[harmonic transition-state theory on rev-vdW-DF2] the reaction CH3CH(CH3)CH3* → CH3C(CH3)CH3* + H* on Si-terminated tetragonal WSi2(112) (remark: this method missed its lab check on barriers): log10 of the forward rate constant in s⁻¹ (200 °C) = -0.9, log10 of the forward rate constant in s⁻¹ (300 °C) = 1.3, log10 of the forward rate constant in s⁻¹ (400 °C) = 2.9, log10 of the backward rate constant in s⁻¹ (300 °C, per site at unit coverages) = -5.6, log10 of the reaction probability per collision from the gas (300 °C) = -10.7
[r²SCAN+rVV10] monolayer puckered SnS (free-standing) containing N_S (remark: such values missed their lab check): transition level above valence band (+1/0) = 0.05 eV, transition level below conduction band (+1/0) = 1.82 eV, transition level relative to the vacuum level (+1/0) = -4.90 eV, transition level above valence band (0/-1) = 0.54 eV, transition level below conduction band (0/-1) = 1.33 eV, transition level relative to the vacuum level (0/-1) = -4.41 eV
[r²SCAN+rVV10] δ-ZnCl2(100) surface, top Zn atom (originally bonded to 4 Cl) carrying 2 OCH3 (the surface has 2 Cl fewer), in-plane supercell area: 1.82 nm2: Bader charge of the Zn atom = 1.29 e, total Bader charge of the ligands = -1.28 e, outward displacement of the Zn atom = -0.16 Å, length of the Zn atom's shortest bond to the surface = 2.25 Å, number of the Zn atom's remaining bonds to the surface = 2
[r²SCAN+rVV10] wurtzite AlN with Gd on 25% of the cation sites, stress-free, one quasi-random Al36Gd12N48 cell: effective coordination number of Al = 3.9, mean bond length of Al = 1.915 Å, effective coordination number of Gd = 4.1, mean bond length of Gd = 2.255 Å, effective coordination number of N = 3.4, mean bond length of N = 1.943 Å
[r²SCAN+rVV10 on rescaled rev-vdW-DF2 geometries] substitutional Rh on one Si site 1.5 Å below the Si-terminated CoSi2(111) surface (remark: the same calculation in rev-vdW-DF2 missed its lab check on pure metals; the thin clean slab is slightly more stable with its upper planes slid): substitution energy (Rh taken from solid Rh, Si returned to solid Si) = 0.69 eV, segregation energy (from the like site 6.1 Å deep, negative if this site is favored) = 0.29 eV
[RPBE] Ni vacancy on Ni/Si-terminated fluorite NiSi2(331), most stable termination, unreconstructed (remark: the same calculation in r2SCAN missed its lab check on pure metals' adatoms; its lowest form is Si vacancy plus Si on Ni's site; a lower path may exist; this ideal face wouldn't be stable in equilibrium): migration barrier (along [-110]) = 1.37 eV, saddle-point energy relative to the unreconstructed defect (along [-110]) = 1.05 eV
[DFT (r2SCAN)] amorphous InGaZnO4, O atom (bonded to 2 In and 1 Ga; 2.68 Å from the defect) at an O vacancy holding one H (charge +1; as H on metal; the missing O was bonded to 1 In, 1 Ga and 1 Zn; nearest metals Ga at 2.0 Å, Zn at 2.0 Å, In at 2.5 Å, Zn at 3.2 Å and In at 3.4 Å) (remark: not checked against measurements; a learned potential made the glass; without the cell's charged background, about 0.2 eV higher per unit of positive charge; with the core hole its sign may differ): initial-state O 1s binding-energy shift (relative to its element's mean in the defect-free film) = 0.12 eV, initial-state O 1s binding-energy shift (relative to the same atom without the defect) = 0.27 eV
[r²SCAN on r²SCAN+rVV10 geometries] hydrogenated a-SiC containing 42 atom % H (Si40C44H60 supercell), reaction Si-Si + H2O → Si-OH + H-Si of one molecule with one Si-Si bond, at one 2.49 Å bond picked for a low product, with the attacked Si bonded to 1 H, 2 C and 1 Si, and the leaving Si to 3 C and 1 Si at angles of 98°, 107° and 135° to the bond (remark: the same calculation in r2SCAN+rVV10 missed its lab check on reaction energies; the glass is a bond-switching model): reaction energy (from the free gas and the empty glass, negative if favourable) = -1.40 eV
[B2GP-PLYP-D3(BJ)//ωB97X-D3(BJ)] the gas-phase ion-pair formation e⁻ + SnH(NMe2)2 → SnH(NMe2)⁺ + NMe2⁻ + e⁻ (remark: not checked against measurements): thermochemical threshold energy at 0 K = 8.28 eV
[PBE0-D3(BJ)//ωB97X-D3(BJ)] the gas-phase dissociative electron attachment e⁻ + NiBr(NH2) → NiBr + NH2⁻ (remark: not checked against measurements): thermochemical threshold energy at 0 K = 2.53 eV
[PBEsol on r²SCAN+rVV10 geometries] Pt(111)/w-Al0.67Sc0.33N(0001)/Pt(111) capacitor in short circuit, film: 12 cation layers, single domain, alloy ordering: zigzag minority-cation chains, electrodes: FCC Pt strained to film, interfaces: abrupt (remark: the same calculation in HSE06 missed its lab check): electron barrier (interface that the polarization points away from) = 1.54 eV, electron barrier (interface that the polarization points toward) = 1.85 eV, hole barrier (interface that the polarization points away from) = 1.29 eV, hole barrier (interface that the polarization points toward) = 0.98 eV
[RPBE//rev-vdW-DF2] the reaction MoO(OH)Cl2* → MoOCl2* + OH* on Mo(111) (remark: this method puts whole depositions too far uphill): reaction energy (each species adsorbed separately) = -0.36 eV
[a mean-field microkinetic model on r²SCAN+rVV10//rev-vdW-DF2 (worse than guessing on published processes)] thermal ALD of Rh on Rh(111) from Rh(Me-amd)(CO)2, then AlH3(N(CH3)3), doses: 10 Pa for 2 s then 100 Pa for 10 s, with 5 s purges, Me-amd: N,N'-dimethylacetamidinate (remark: this model missed its lab check; the model has no sink for the precursor's carbon, so any that stays limits growth; the slab's lower magnetic state isn't used; the cycles deposit an excess of the co-reactant's metal, with solid AlN favoured; the co-reactant alone keeps depositing its own metal): net Rh growth per cycle (200 °C) = 0.00 atoms/nm²
[DFT (r2SCAN)] Σ3 (111)[1-10] symmetric tilt grain boundary in rock-salt TaC (remark: not checked against measurements): work of separation = 8.25 J/m²
[RPBE//rev-vdW-DF2] reaction Al(Me-amd)(CH3)* → Al(CH3)* + Me-amd* on Cu(111), Me-amd: N,N'-dimethylacetamidinate (remark: this method puts whole depositions too far uphill): reaction energy (each species adsorbed separately) = 1.05 eV
[HSE06 + Boltzmann transport with a constant mean free path] hexagonal Sc5Si3 in P6_3/mcm, No. 193, crystal structure from r2SCAN (remark: not checked against measurements): transverse orbital magnetoresistance Δρ/ρ (averaged over three axes, with field times mean free path at 100 T nm) = 2.1 %, transverse orbital magnetoresistance Δρ/ρ (averaged over three axes, with field times mean free path at 1000 T nm) = 46 %, longitudinal orbital magnetoresistance Δρ/ρ (averaged over three axes, with field times mean free path at 100 T nm) = 0.60 %, longitudinal orbital magnetoresistance Δρ/ρ (averaged over three axes, with field times mean free path at 1000 T nm) = 12 %
[PBEsol ΔSCF on r²SCAN+rVV10 geometries] O-precovered Ru(0001) (0.25 ML, hcp sites, 2×2), O atom (in C5CrO5; bonded to C, and to Ru of the surface; one of 2 alike) of reacted Cr(CO)6 (split into C5CrO5 (on Ru) and CO (on Ru)), adsorbed at a surface density of 0.99 × 10¹⁴ per cm² (remark: not checked against measurements; other products may be lower): core-level O 1s binding-energy shift (relative to O bonded to C in gaseous Cr(CO)6, after adding the adsorbate-free surface's work function) = -3.19 eV
[DFT-PBEsol] clean Si0.25Ge0.75(001)-2×1, band of the Si-H stretch of SiH bonded to two Ge and Si (one mode per cell) at the reacting site after the step SiH2Cl2(g) → SiHCl2* + H* (at the two atoms of one dimer (bare Si and bare Si)), 2.5 nm² cell (remark: not checked against measurements; the product may have lower forms; rough, from few k-points): infrared intensity (per cell, summed over both in-plane directions) = 4.8 km/mol
[r²SCAN+rVV10] bare cubic TaN(100), distorted, Mo(CO)6 adsorbed, 1.54 nm² cell (remark: a structure isn't fully relaxed; the ideal slab's distortion is peculiar to this cell): change in the cell's dipole moment on adsorption (positive if its positive end points outward) = -1.07 e Å, change in work function on adsorption = 1.17 eV, zero-point correction to the adsorption energy = -0.02 eV, harmonic entropy of adsorption (250 °C, 1 bar) = -268 J/(mol K)
[hybrid DFT (HSE06)] α-quartz silica, point defect Bi_Si, total spin moment of 0 μB in the +1 charge state and 1 μB in the 0 charge state: mass-weighted displacement ΔQ between the charge states (+1/0) = 5.06 amu^½ Å, largest displacement of an atom between the charge states (+1/0) = 0.53 Å
[DFT-PBEsol] Hf0.5Zr0.5O2 with the monoclinic P21/c structure, Ga acceptors on 6.25% of the cation sublattice, O-site vacancies (1.56%) providing charge compensation, in-plane cell vectors of the polar phase's (001) plane scaled by +1% biaxial strain, own orientation of lowest energy, one special quasi-random Hf15Zr15Ga2O63 cell (remark: not checked against measurements): mean static permittivity (at fixed strain) = 19.0, static permittivity normal to the film (at fixed strain, with its long axis in the film's plane and its twofold axis in the film's plane) = 21.8, mean optical permittivity = 5.05, lowest principal static permittivity (at fixed strain) = 16.0, middle principal static permittivity (at fixed strain) = 19.2, highest principal static permittivity (at fixed strain) = 21.8
[ωB97M-V/C-PCM//B3LYP-D4] the aqueous cleavage of the Ta-N bond of TaO(OH)2-NHTaO(OH)2 (a cluster model of the oxidised surface of a nitride of Ta) by water, 3 further explicit waters, in pure water, hydrolysis (remark: this method missed its lab check; the change with temperature is unreliable; the metal has fewer neighbors than in many solids, so may react far more easily than its film; the metal may hold too few waters; ωB97M-V's barriers on metals are below measured ones; forms with a further bridge, which can be much lower, were left out): log10 of the Eyring rate per bond in s⁻¹ (80 °C, in pure water) = 5.3, log10 of the Eyring rate per bond in s⁻¹ (160 °C, in pure water) = 6.8
[transition-state theory on ωB97M-V//PBE0-D3(BJ)] gas-phase reaction GaMe3 + NH3 → GaMe2(NH2) + CH4 (remark: not checked against measurements; the barrier from the reactants' complex may be much higher): log10 of the rate per molecule in s⁻¹ under 100 Pa of the co-reactant (200 °C) = -5.8, log10 of the rate per molecule in s⁻¹ under 100 Pa of the co-reactant (300 °C) = -4.3, log10 of the rate per molecule in s⁻¹ under 100 Pa of the co-reactant (400 °C) = -3.2
[transition-state theory on rev-vdW-DF2//r²SCAN+rVV10] bare W(110), (cyclopentadienyl)tris(dimethylamido)hafnium adsorbed on a full inhibitor layer of butanal (bound by butanal → C4H7O* + ½ H2; 4.0 per nm²), 1.48 nm² cell, gas at 10 Pa (remark: not checked against measurements; with estimated vibrations): log10 of the equilibrium fractional coverage by the intact molecule, ignoring reactions (250 °C) = -10.8